Computed values

[ωB97X-D3(BJ)] gaseous HfF2Cl2⁺, doublet, cation of: dichlorodifluorohafnium: zero-point energy = 0.169 eV, lowest harmonic wavenumber = 77 cm-1, highest harmonic wavenumber = 723 cm-1